DFT results

compound; case; theory; remark; optical effective mass of the electrons [m_e]; unscreened plasma energy [eV]
hexagonal ZnO (P63mc) with La substituting for 6.25% of the Zn atoms (2.6×10²¹ cm⁻³); regularly spaced neutral dopants, constrained to the pristine r2SCAN cell, no SO coupling; TASK on r2SCAN geometries; the same calculation in HSE06 missed its lab check; 0.563; 2.55
R3m-phase InGaZnO4 doped on the Zn site at Al/(Al + Zn) = 25 at.% (3.1×10²¹ Al atoms/cm³); Ga/Zn layer-ordered crystal, periodic neutral dopants, pristine r2SCAN cell, no SOC; r2SCAN; the same calculation in HSE06 missed its lab check; 0.662; 2.53
Si3Ge (P-4m2) at a substitutional Bi doping level of 1.5×10²¹/cm³ (12.5% of Ge positions); chemically ordered alloy, periodic neutral impurities, r2SCAN lattice of the undoped host, spin-orbit coupling neglected; LAK on r2SCAN geometries; "the same calculation in HSE06 missed its lab check; the sampled k-points may miss some valleys"; 0.457; 2.13
3C-SiC (F-43m) with Bi on 1.56% of the C sites (7.6×10²⁰ cm⁻³); periodic array of neutral dopants, at the undoped r2SCAN lattice, no spin-orbit coupling; TASK on r2SCAN geometries; the same calculation in HSE06 missed its lab check; 0.315; 1.82
SnO2:Ta (P42/mnm, 4.17% of the Sn sublattice, [Ta] = 1.1×10²¹ cm⁻³); regularly spaced neutral dopants, constrained to the pristine r2SCAN cell, no SO coupling; TASK on r2SCAN geometries; the same calculation in HSE06 missed its lab check; 0.430; 1.92
Sn-doped GaAs (F-43m, 6.25% of Ga sites substituted, 1.4×10²¹ cm⁻³); regularly spaced neutral dopants, constrained to the pristine r2SCAN cell, no SO coupling; TASK on r2SCAN geometries; "the same calculation in HSE06 missed its lab check; the mass is rough, as the band is strongly mixed; the sampled k-points may miss some valleys"; 0.248; 2.76
Ia-3 In2O3 with 9.5×10²⁰ Sb atoms/cm³ occupying 3.12% of the In positions; neutral dopants periodically arranged on sites of symmetry -3 with 6-fold oxygen coordination, undoped lattice constants from r2SCAN, SOC omitted; r2SCAN; "the same calculation in HSE06 missed its lab check; another form is close in energy, and other methods may prefer it"; 0.468; 2.37
hexagonal ZnO (P63mc) with Mo substituting for 2.78% of the Zn atoms (1.2×10²¹ cm⁻³); neutral dopants in a periodic supercell, lattice constants fixed at the undoped r2SCAN values, 3m site symmetry, without SOC; HSE06 on r2SCAN geometries; this method missed its lab check; 0.543; 2.44
hexagonal GaN (P63mc) with Sn substituting for 6.25% of the Ga atoms (2.7×10²¹ cm⁻³); regularly spaced neutral dopants, constrained to the pristine r2SCAN cell, no SO coupling; r2SCAN; the same calculation in HSE06 missed its lab check; 0.727; 2.28
P-substituted 3C-SiC (F-43m) at a doping level of 3.0×10²¹ atoms/cm³ (6.25% of C lattice positions); regularly spaced neutral dopants, constrained to the pristine r2SCAN cell, no SO coupling; TASK on r2SCAN geometries; the same calculation in HSE06 missed its lab check; 0.383; 3.30
SnO2 (P42/mnm) with As on 6.25% of the Sn sites (1.7×10²¹ cm⁻³); periodic array of neutral dopants, at the undoped r2SCAN lattice, no spin-orbit coupling; r2SCAN; "the same calculation in HSE06 missed its lab check; the mass is rough, as the band is strongly mixed"; 0.474; 2.24
Fd-3m Ge_(1−x)As_x with x = 0.781% (3.4×10²⁰ substitutional As atoms per cm³); neutral dopants arranged periodically, fixed undoped r2SCAN cell, without spin-orbit interaction, Ec evaluated at L; r2SCAN; "the same calculation in HSE06 missed its lab check; the sampled k-points may miss some valleys"; 0.142; 1.82
SnO2 (P42/mnm) with Ta on 3.12% of the Sn sites (8.6×10²⁰ cm⁻³); periodic array of neutral dopants, at the undoped r2SCAN lattice, no spin-orbit coupling; r2SCAN; the same calculation in HSE06 missed its lab check; 0.389; 1.75
R3m-phase InGaZnO4 doped on the Ga site at Hf/(Hf + Ga) = 25 at.% (3.1×10²¹ Hf atoms/cm³); Ga/Zn layer-ordered crystal, periodic neutral dopants, pristine r2SCAN cell, no SOC; LAK on r2SCAN geometries; the same calculation in HSE06 missed its lab check; 0.633; 2.59
R3m-phase InGaZnO4 doped on the Ga site at Si/(Si + Ga) = 25 at.% (3.1×10²¹ Si atoms/cm³); Ga/Zn layer-ordered crystal, periodic neutral dopants, pristine r2SCAN cell, no SOC; TASK on r2SCAN geometries; the same calculation in HSE06 missed its lab check; 0.694; 2.47
R3m-phase InGaZnO4 doped on the Ga site at Ge/(Ge + Ga) = 25 at.% (3.1×10²¹ Ge atoms/cm³); Ga/Zn layer-ordered crystal, periodic neutral dopants, pristine r2SCAN cell, no SOC; HSE06 on r2SCAN geometries; this method missed its lab check; 0.607; 2.64
β-Ga2O3 (C2/m) with I on 2.78% of the O sites (1.6×10²¹ cm⁻³); periodic array of neutral dopants, site beside 3 Ga (1 of them tetrahedral), at the undoped r2SCAN lattice, no spin-orbit coupling; TASK on r2SCAN geometries; "the same calculation in HSE06 missed its lab check; forms that distort the whole host were lower"; 0.490; 2.11
SnO2 (P42/mnm) with Sb on 4.17% of the Sn sites (1.1×10²¹ cm⁻³); periodic array of neutral dopants, at the undoped r2SCAN lattice, no spin-orbit coupling; HSE06 on r2SCAN geometries; this method missed its lab check; 0.373; 2.06
InP (F-43m) with S on 1.56% of the P sites (3.1×10²⁰ cm⁻³); periodic array of neutral dopants, at the undoped r2SCAN+rVV10 lattice, no spin-orbit coupling; TASK on r2SCAN geometries; "the same calculation in HSE06 missed its lab check; the sampled k-points may miss some valleys"; 0.258; 1.28
InGaZnO4 (R3m) with Ti on 6.25% of the Zn sites (7.7×10²⁰ cm⁻³); crystal with Ga and Zn in separate layers, periodic array of neutral dopants, at the undoped r2SCAN lattice, no spin-orbit coupling; LAK on r2SCAN geometries; the same calculation in HSE06 missed its lab check; 0.535; 1.99
InGaZnO4 (R3m) with Nb on 11.1% of the Zn sites (1.4×10²¹ cm⁻³); crystal with Ga and Zn in separate layers, periodic array of neutral dopants, at the undoped r2SCAN lattice, no spin-orbit coupling; TASK on r2SCAN geometries; the same calculation in HSE06 missed its lab check; 0.487; 1.96
hexagonal ZnO (P63mc) with In substituting for 6.25% of the Zn atoms (2.6×10²¹ cm⁻³); regularly spaced neutral dopants, constrained to the pristine r2SCAN cell, no SO coupling; HSE06 on r2SCAN geometries; this method missed its lab check; 0.548; 2.58